Simulation summary

monoclinic In2BiSbTe6 [Pm] by r2SCAN+D3(BJ) → V/N 32.7 Å^3/atom
orthorhombic Al3CuRu2(001) surface [Pmma], 12.6 Å film by HSE12s → electronic density of states near the Fermi level (within about 0.2 eV) 0.332 states/eV per atom
monoclinic NiNaO2(100) surface, 5.0 Å film by PBEsol → electron affinity 6.24 eV
Mg2Cd3Se5 [I-4m2], As substituting for Se (site 1 of 3), 1 in 25 by r2SCAN+rVV10 (remark: doubtful: it includes the strain energy of another functional's geometry) → substitution energy 2.48 eV
rhombohedral CrLaAs2(11-20) surface [R-3m], 6.0 Å film by HSEsol → calculated bandgap 0.00 eV
trigonal Ti2TaO6(11-20) surface [P-31m], 5.0 Å film by HSE06 → ionisation energy 5.18 eV
trigonal Al4Fe3Mn2(10-10) surface [P-3m1], 14.1 Å film by PBEsol → magnetization M 0.91 Bohr magnetons per atom
orthorhombic Li2CsSb [Pmmn], Sn_Sb, 1 in 8 by HSE06 → lattice constant a 4.826 Å, lattice constant b 7.608 Å, c-axis length 7.000 Å, average distance from the dopant site to its 6 nearest neighbors 2.857 Å, relative change in mean atomic volume 1.037 %
monoclinic Pd2LaF8 [C2/m], Ni_Pd, 1 in 6 by r2SCAN+rVV10 (remark: doubtful) → spin polarisation of the electronic states near the Fermi level -18.85 %, total magnetization of the cell 1.678 Bohr magnetons
tetragonal Pt6CoMn [P4/mmm], Co_Pt[0] (next to 4 Co and 8 Pt), 32-atom cell by r2SCAN (remark: not the ground state) → average displacement of first-nearest-neighbor atoms away from the defect site -0.046 Å, maximum atomic displacement in the host lattice 0.050 Å
U2Ir2Sn [P4/mbm] by rVV10 (remark: doubtful) → V/N 21.7 Å^3/atom
monoclinic AlB5N6(100) surface [C2], 11.9 Å film by r2SCAN+rVV10 → electron affinity 4.47 eV